CCSD(T)//ωB97X-D3(BJ) run on gas-phase dissociative ionization e⁻ + InMeI2 → InI2⁺ + CH3 + 2 e⁻ (remark: not checked against measurements) finished: thermodynamic threshold energy at 0 K = 9.89 eV
DFT-LDA run on antipolar orthorhombic (Pbca) ZrO2 with Li on 6.25% of the cation sites and compensating vacancies on 4.69% of the O sites, stress-free, one quasi-random Zr30Li2O61 cell (remark: not checked against measurements) finished: pseudocubic short-axis length = 4.975 angstrom, bpc (apc ≤ bpc ≤ cpc) = 5.069 angstrom, pseudocubic long-axis length = 5.186 angstrom
HSE06 on r2SCAN geometries run on GaN [P63mc, hexagonal], (0001) intrinsic stacking fault with ...ABABCACA... stacking, stretched by 3% perpendicular to the plane, with the work term for that constant stress included finished: potential energy offset for electrons across the fault, cation-face side minus anion-face side = -0.144 eV
optB88-vdW//rev-vdW-DF2 run on reaction Ru(Cp)* → Ru(cyclo[CCHCHCHCH])* + H* on Ru(10-15) (remark: this method puts whole depositions too far uphill) finished: reaction energy E_rxn, non-interacting separate adsorbates = 0.12 eV
rev-vdW-DF2//r2SCAN+rVV10 run on amorphous Al2O3 with 7.2 OH per nm², reaction [C2H3O2]* + Mo(MeCp)(CO)2(NO) → [C2H3O2]Mo(MeCp)(CO)(NO)* + CO (Mo(MeCp)(CO)2(NO) = dicarbonyl(methylcyclopentadienyl)(nitrosyl)molybdenum) at a full inhibitor layer of acetic acid (bound by AcOH + OH* → C2H3O2* + H2O; 5.4 per nm²), less one molecule per cell,, 1.11 nm² cell (remark: not checked against measurements; an unconfirmed saddle; one patch of a glass that a learned potential made; the reference layer relaxed to a lower form; the slab has a lower form) finished: energy of the transition state with respect to the separated reactants = 1.11 eV, reaction barrier from the adsorbed state = 1.88 eV
r2SCAN+rVV10 run on polar orthorhombic (Pca21) HfO2 with Gd on 6.25% of the cation sites and compensating vacancies on 1.56% of the O sites, stress-free, one quasi-random Hf30Gd2O63 cell, uniform polarization reversal with the polar and spacer layers swapping roles finished: mean distance moved by the anions relative to the cations = 0.541 angstrom, average dynamical charge per anion along the switching path = -1.94 e
r2SCAN+rVV10 run on perovskite-type SrHfO3 co-doped on the Hf sublattice with 1 Y and 1 Nb per 8 formula units, most stable configuration found, cell and ions fully relaxed, P-1 symmetry (remark: not checked against measurements) finished: average bond length at the Y sites = 2.205 angstrom, shortest Y–X bond (X = any bonded atom) = 2.186 angstrom, CN_eff(Y) = 6, maximum Y displacement from the ideal position = 0.00 angstrom, maximum O displacement from the ideal position = 0.54 angstrom
r2SCAN-D4//ωB97X-D3(BJ) run on the gas-phase dissociative ionization e⁻ + CH2ClI → CHClI + H⁺ + 2 e⁻ finished: thermodynamic threshold energy at 0 K = 17.44 eV
HSE run on diamond cubic Si [Fd-3m, cubic], substitutional B atom neighboring the Cr interstitial (B_Si–Cr_i), charge 0, spin 5/2, about C3v symmetry, nucleus: Si with 4 Si at 2.34 to 2.36 Å, 4.81 Å from the atom with the most spin, mean of 3 alike finished: atomic spin population (Voronoi partitioning) = 0.014 electrons, l = 0 projected spin population in the atom's PAW sphere = 0.002 electrons, integrated d spin density inside the atomic PAW sphere = 0.002 electrons
PBEsol on rescaled r2SCAN geometries run on CoSi2 [Fm-3m] (remark: not checked against measurements) finished: area-normalized bulk ballistic conductance G_bal/A along [100] at 300 K = 0.806 ×10¹⁵ S/m²
RPBE//r2SCAN+rVV10 run on 5-fold site on the ScF3(100) surface, ligand transfer F* + Hacac → acac* + HF, which hands acac to a top Sc atom (originally bonded to 5 F), 1.62 nm^2 surface supercell (remark: not checked against measurements) finished: reactant adsorption energy before reaction (negative means binding) = -0.74 eV, ΔE_rxn (separated reactants → separated products) = -0.13 eV, reaction energy to the adsorbed products, referenced to the separated reactants, excluding desorption = -0.49 eV, energy to desorb the gaseous product = 0.36 eV
LAK on r2SCAN geometries run on melt-quenched amorphous InGaZnO4 (quench rate 3 K/ps), Zn atom (neighbours O at 1.93, 1.99, 2.02 and 2.03 Å; nearest metal Zn at 3.03 Å; 2.16 Å from the defect) at an O vacancy (charge +2; the missing O was bonded to 2 Ga and 2 Zn; nearest metals Ga at 2.1 Å, Zn at 2.2 Å, Zn at 2.3 Å, Ga at 2.3 Å and In at 3.4 Å) (remark: such values missed their lab check; a learned potential made the glass) finished: ⁶⁷Zn C_Q = 24.1 MHz, quadrupolar asymmetry parameter ηQ = 0.32
CCSD(T)//ωB97X-D3(BJ) run on the gas-phase ion-pair formation e⁻ + InHF2 → InF2⁺ + H⁻ + e⁻ (remark: not checked against measurements) finished: thermodynamic threshold energy at 0 K = 11.23 eV
r2SCAN+rVV10 on rescaled PBEsol geometries run on Co [P63/mmc, hexagonal], (0001) cleavage through a layer of substitutional Ni on Co sites, Ni coverage 4.78 atoms nm⁻² or 1 per 4 primitive 1×1 cells, no net cell charge, cleavage through a 1.98 Å interlayer gap (remark: not checked against measurements) finished: change in rigid work of separation per Ni atom relative to the pure crystal = -0.01 eV, peak tensile stress in unrelaxed cleavage, approximated by the stress at PBEsol's peak-stress opening = 36.1 GPa, relative change in peak traction with respect to the pure crystal, estimated at the PBEsol peak opening = -2.0 %
B2GP-PLYP-D3(BJ)//ωB97X-D3(BJ) run on gaseous NBr2⁻, triplet, in loosely held pieces, anion of: nitrogen dibromide finished: ΔE_elec(singlet − triplet) = 0.29 eV
ωB97M-V//ωB97X-D3(BJ) run on Co⁻ formation from gaseous Co(CO) by electron attachment with loss of neutral CO (remark: not checked against measurements; spin-contaminated) finished: thermodynamic threshold energy at 0 K = 0.00 eV
RPBE-D3//r2SCAN+rVV10 run on Co(CO)3(NO) adsorbate on NH2/NH-terminated β-Si3N4(0001) (6.0 NH2 nm⁻², 6.0 NH nm⁻²), intact molecule, surface coverage 0.67 nm^-2 (remark: not checked against measurements) finished: adsorbate binding energy Eb (more negative = stronger binding) = -0.40 eV
transition-state theory on HSE06-D3(BJ)//r2SCAN+rVV10 run on amorphous SiO2 surface with an OH density of 4.1 nm⁻², reaction O-[C5H13O2Si]* + Ru(EtCp)(dmpd) → O-Ru(EtCp)* + [C5H13O2Si]dmpd (Ru(EtCp)(dmpd) = (2,4-dimethylpentadienyl)(ethylcyclopentadienyl)ruthenium) at a full inhibitor layer of trimethoxy(propyl)silane (bound by Si(nPr)(OMe)3 + H* → SiC5H13O2* + CH4O; 2.8 per nm²), 1.45 nm² surface unit cell, gas-phase pressure of 10 Pa (remark: not checked against measurements; a structure isn't fully relaxed; from a constrained structure, not a true saddle; one patch of a glass that a learned potential made; the slab has a lower form; with estimated vibrations) finished: log10 of the first-order rate constant for reaction of the adsorbed species, in s⁻¹, at 250 °C = -42.6
PBE0-D3(BJ)//ωB97X-D3(BJ) run on gaseous IrH2⁻, singlet, anion of: iridium dihydride (remark: a ground state's spin is unsure) finished: singlet–triplet electronic energy gap (ET − ES) = 0.16 eV
RPBE//rev-vdW-DF2 run on Al/Mo(110) adlayer system with atomic Al, cell cross-section 1.12 nm^2 (remark: not checked against measurements; lies above a mixture of thinner and denser layers in rev-vdW-DF2) finished: E_form per adsorbate (mean, 3.6 nm⁻², μ_Al = bulk Al) = -0.64 eV, E_form per adsorbate (mean, 5.3 nm⁻², μ_Al = bulk Al) = -0.68 eV, E_form per adsorbate (mean, 7.1 nm⁻², μ_Al = bulk Al) = -0.73 eV, E_form per adsorbate (mean, 8.9 nm⁻², μ_Al = bulk Al) = -0.74 eV
scalar-relativistic r2SCAN run on neutral Al atom interacting with a neutral Si atom in vacuum, classical trajectories on the repulsive branch of the lowest potential curve found, Al impinging on stationary Si, laboratory impact energy (remark: not checked against measurements) finished: nuclear stopping cross section per target atom at a projectile energy of 196 eV = 260 eV Å², nuclear stopping cross section per target atom at a projectile energy of 588 eV = 416 eV Å², nuclear stopping cross section per target atom at a projectile energy of 1961 eV = 631 eV Å², nuclear stopping cross section per target atom at a projectile energy of 5882 eV = 743 eV Å²
DD-PBE0 run on an O vacancy in amorphous In-Ga-Zn oxide (In:Ga:Zn = 1:2:1) (remark: a learned potential made the glass; not checked against measurements) finished: standard deviation over samples of the long-range migration barrier from the deepest site, charge +2 = 0.23 eV
r2SCAN+rVV10 on rescaled rev-vdW-DF2 geometries run on N_Al defect 2.5 Å beneath the Al/Sc-terminated (111) surface of Al3Sc, off-site relaxation of N (remark: the same calculation in rev-vdW-DF2 missed its lab check on pure metals) finished: energy change on replacing one aluminum atom with nitrogen drawn from gaseous NH3 less 3/2 H2, the removed atom going to solid aluminum = 0.86 eV, segregation energy E_seg with respect to the same type of site at a depth of 4.9 Å (negative if this site is favoured) = -0.14 eV
scalar-relativistic r2SCAN run on neutral Y atom interacting with a neutral Sb atom in vacuum, lowest electronic state found, interaction energy divided by the bare nuclear Coulomb repulsion (remark: not checked against measurements) finished: screening function φ(2.2 Å) = -3.06e-05, screening function φ(2.4 Å) = -0.000166